Computed values

r2SCAN meta-GGA run on enargite-type Cu₃SbS₄, Zn substituting for Cu (site 1 of 2), 1 in 12 finished: substitution energy = -0.52 eV
rMS-RPBEl run on A15 Nb₃Pt (Pm3̄n), Li substituting for Nb, 1 in 24 (remark: doubtful: it includes the strain energy of another functional's geometry) finished: substitution energy = 0.86 eV
r2SCAN meta-GGA run on Ti-Co-Cu-Al compound Ti₂CoCu₃Al₂ (Pm), Ga substituting for Al (5-fold site), 1 in 8 finished: substitution energy = 0.13 eV
optB88-vdW run on AgCuSn (F-43m), Pb substituting for Ag, 1 in 8 (remark: doubtful: it includes the strain energy of another functional's geometry) finished: substitution energy = 0.17 eV
DFT (PBEsol) run on Pt-Cu compound Pt₂Cu (P3m1), Pd substituting for Pt (site 1 of 4), 1 in 24 finished: substitution energy = 0.00 eV
vdW-DF2 run on W-Mn-Ru compound WMnRu₂ (Fm3̄m), Hf substituting for W, 1 in 8 (remark: doubtful: it includes the strain energy of another functional's geometry) finished: substitution energy = -1.61 eV
SevenNet-0 (machine-learned potential) run on rock-salt TiC (Fm-3m), Ce substituting for Ti, 1 in 16 finished: substitution energy = 2.98 eV
rev-vdW-DF2 run on Zr-Au-In compound Zr₄AuIn₃ (P4/mmm), Ta substituting for Zr (next to 8 In and 4 Zr), 1 in 16 (remark: doubtful: it includes the strain energy of another functional's geometry) finished: substitution energy = 1.39 eV
r²SCAN+rVV10 run on V-Rh-Co compound V₆RhCo (Pm3̄), Ni substituting for Co, 1 in 4 finished: substitution energy = -0.05 eV
r2SCAN meta-GGA run on Ba₃SiO (Imma), P substituting for O, 1 in 6 finished: substitution energy = 4.46 eV
DFT-LDA run on M'-type yttrium orthotantalate, Pb substituting for Y, 1 in 4 (remark: doubtful: it includes the strain energy of another functional's geometry) finished: substitution energy = 8.36 eV
MACE-MPA-0 (machine-learned potential) run on Ti-Co compound Ti₅Co₃ (P4/mmm), Pd substituting for Co (13-fold site), 1 in 12 finished: substitution energy = 0.05 eV
GAM run on Hf3AlN (Cmcm), F substituting for N, 1 in 6 (remark: doubtful: it includes the strain energy of another functional's geometry) finished: substitution energy = 0.04 eV
DFT (PBEsol) run on calcium rhodium arsenide (Ca₂Rh₂As) (P1̄), Bi substituting for As, 1 in 6 finished: substitution energy = 1.10 eV
PET-OMAD-S (machine-learned potential) run on ScHCl (R3̄m), Bi substituting for Sc, 1 in 8 (remark: doubtful: it includes the strain energy of another functional's geometry) finished: substitution energy = 4.43 eV
PET-OMat-S (machine-learned potential) run on Nb₄GaC₂P (P6̄m2), Sn substituting for Ga, 1 in 4 finished: substitution energy = 0.31 eV
r²SCAN+SOC run on Mg-Zr-Rh compound Mg₂ZrRh (F4̄3m), Cd substituting for Mg (next to 4 Mg and 4 Zr), 1 in 16 finished: substitution energy = -0.29 eV
r2SCAN meta-GGA run on La-Sc-Sn compound La₉ScSn₂ (P4/mmm), Ga substituting for Sn, 1 in 4 finished: substitution energy = 0.94 eV
MS-PBEl run on ordered W₀.₅Mo₀.₅SSe (Pmm2), I substituting for S (next to 1 Mo and 2 W), 1 in 8 (remark: doubtful: it includes the strain energy of another functional's geometry) finished: substitution energy = 2.34 eV
MACE-MPA-0 (machine-learned potential) run on barium calcium yttrium telluride (Ba₂CaYTe₄) (P2/m), Ti substituting for Y, 1 in 4 finished: substitution energy = 2.48 eV
MS2 run on AgCu4Sn (F-43m), Pb substituting for Sn, 1 in 4 (remark: doubtful: it includes the strain energy of another functional's geometry) finished: substitution energy = 0.77 eV
HSE06 hybrid DFT run on Mo3NiB3 (Cmcm), Cr substituting for Mo (15-fold site), 1 in 18 finished: substitution energy = 1.51 eV
vdW-DF2 run on palladium boride (Pd₃B) (Pnma), Cu substituting for Pd (13-fold site), 1 in 24 (remark: doubtful: it includes the strain energy of another functional's geometry) finished: substitution energy = 0.36 eV
r2SCAN meta-GGA run on Chevrel phase CaMo₆S₈, P substituting for S (next to 1 Ca and 3 Mo), 1 in 16 finished: substitution energy = 1.92 eV
optPBE-vdW run on Au-Cu-Sn-Bi compound AuCu₅Sn₄Bi₂ (P3m1), Ag substituting for Bi (next to 6 Cu), 1 in 6 finished: substitution energy = 0.30 eV
PET-MAD-S 1.6 (machine-learned potential) run on lanthanum ruthenium iron phosphide (LaRuFeP₂) (I4̄m2), Zr substituting for La, 1 in 5 finished: substitution energy = 2.14 eV
vdW-DF-cx run on Ca-Pt-In compound Ca₈PtIn₂ (P1̄), Sn substituting for In, 1 in 6 (remark: doubtful: it includes the strain energy of another functional's geometry) finished: substitution energy = -0.85 eV
MS-PBEl run on ordered Ge₀.₅Si₂.₅C (P3m1), N substituting for C (next to 4 Si), 1 in 8 (remark: doubtful: it includes the strain energy of another functional's geometry) finished: substitution energy = 0.25 eV
r²SCAN+D3(BJ)-ATM run on ordered In₀.₅Al₀.₅As₀.₂₅Sb₀.₇₅ (Cm), Te substituting for As (next to 3 Al and 1 In), 1 in 6 (remark: doubtful: it includes the strain energy of another functional's geometry) finished: substitution energy = 0.39 eV
r2SCAN meta-GGA run on Ir-Sn compound Ir₅Sn₇ (I4mm), Bi substituting for Sn (site 1 of 3), 1 in 21 finished: substitution energy = 0.67 eV
optB88-vdW run on zirconium molybdenum nitride (ZrMoN₂) (R3̄), Nb substituting for Zr (site 2 of 2), 1 in 12 (remark: doubtful: it includes the strain energy of another functional's geometry) finished: substitution energy = 0.85 eV
DFT (PBEsol) run on La-Ga-Al compound LaGa₆Al (P4/mmm), Sn substituting for Ga (next to 2 Al and 3 Ga), 1 in 24 finished: substitution energy = 0.49 eV